Simulation summary

According to r2SCAN, AlB$_{4}$N$_{5}$ (I-4m2, no. 119) (-1.5% biaxial strain in the (001) plane) has an ε$_{⊥}$ (normal to the (001) plane) of 0.715 %.
At the r2SCAN level, HfO2 (P42/nmc) (-3.6% biaxial strain in the (001) plane) shows an ε$_{⊥}$ (normal to the (001) plane) of 1.944 %.
At the r2SCAN level, AuCa$_{4}$Cu (I422, no. 97) (-2% biaxial strain in the (001) plane) shows an ε$_{⊥}$ (normal to the (001) plane) of 1.317 %.
According to r2SCAN, P$_{2}$PbZn (I-42d, no. 122) (+3% biaxial strain in the (001) plane) has an ε$_{⊥}$ (normal to the (001) plane) of -2.946 %.
According to PBEsol, B$_{2}$NP (P-4m2, no. 115) (+0.8% biaxial strain in the (001) plane) has an ε$_{⊥}$ (normal to the (001) plane) of -0.377 %.
According to PBEsol, BaIrGe (P4/nmm) (+1.5% biaxial strain in the (001) plane) has an ε$_{⊥}$ (normal to the (001) plane) of -6.562 %.
At the r2SCAN+D3(BJ) level, downeyite (O$_{2}$Se) (-1% biaxial strain in the (001) plane) shows an ε$_{⊥}$ (normal to the (001) plane) of 0.089 %.
At the r2SCAN level, Cu$_{8}$NiPt (P4/m, no. 83) (-0.8% biaxial strain in the (001) plane) shows an ε$_{⊥}$ (normal to the (001) plane) of 1.148 %.
According to r2SCAN, Fe$_{4}$HfSi$_{3}$ (P4/mmm, no. 123) (-3% biaxial strain in the (001) plane) has an ε$_{⊥}$ (normal to the (001) plane) of 2.660 %.
According to r2SCAN, Sn$_{2}$YZn (P4/nmm, no. 129) (-0.5% biaxial strain in the (001) plane) has an ε$_{⊥}$ (normal to the (001) plane) of 0.491 %.
According to r2SCAN, Ge$_{2}$HgNiY (I-4m2, no. 119) (+0.75% biaxial strain in the (001) plane) has an ε$_{⊥}$ (normal to the (001) plane) of -0.759 %.
At the r2SCAN level, In$_{3}$Zr (I4/mmm, no. 139) (-1.2% biaxial strain in the (001) plane) shows an ε$_{⊥}$ (normal to the (001) plane) of 0.701 %.
At the r2SCAN level, LuCoIrGe2 (I-4m2) (-0.75% biaxial strain in the (001) plane) shows an ε$_{⊥}$ (normal to the (001) plane) of 0.606 %.
At the HSE06 level, scheelite-type GeO$_{4}$Zr (-1.5% biaxial strain in the (001) plane) shows an ε$_{⊥}$ (normal to the (001) plane) of 1.361 %.
At the r2SCAN level, NbPd$_{4}$ (I4/m, no. 87) (-1% biaxial strain in the (001) plane) shows an ε$_{⊥}$ (normal to the (001) plane) of 1.350 %.
At the r2SCAN level, Na$_{2}$NbO$_{4}$Tl (I-42m, no. 121) (-2% biaxial strain in the (001) plane) shows an ε$_{⊥}$ (normal to the (001) plane) of 4.023 %.
At the r2SCAN level, La$_{4}$O$_{8}$Pd$_{3}$ (I4/mmm, no. 139) (+1.6% biaxial strain in the (001) plane) shows an ε$_{⊥}$ (normal to the (001) plane) of -0.869 %.
At the r2SCAN level, HfO$_{4}$Si (I4$_{1}$/amd, no. 141) (+3% biaxial strain in the (001) plane) shows an ε$_{⊥}$ (normal to the (001) plane) of -1.652 %.
At the HSE06 level, NbO$_{6}$SnTa (Cm, no. 8) (+0.5% biaxial strain in the (001) plane) shows an ε$_{⊥}$ (normal to the (001) plane) of -0.923 %.
At the r2SCAN level, NbSbP2O10 (P4mm) (-0.8% biaxial strain in the (001) plane) shows an ε$_{⊥}$ (normal to the (001) plane) of 0.414 %.
At the r2SCAN level, O$_{6}$PbSnTi$_{2}$ (Amm2, no. 38) (+3.6% biaxial strain in the (001) plane) shows an ε$_{⊥}$ (normal to the (001) plane) of -8.597 %.
At the HSE06 level, AgAl$_{2}$NaS$_{4}$ (I-4, no. 82) (+2% biaxial strain in the (001) plane) shows an ε$_{⊥}$ (normal to the (001) plane) of -3.360 %.
At the r2SCAN level, Cd$_{2}$InKSe$_{4}$ (I-42m, no. 121) (+1% biaxial strain in the (001) plane) shows an ε$_{⊥}$ (normal to the (001) plane) of -2.912 %.
At the HSE06 level, CuInO$_{3}$SSr$_{2}$ (P4/nmm, no. 129) (+0.8% biaxial strain in the (001) plane) shows an ε$_{⊥}$ (normal to the (001) plane) of -0.771 %.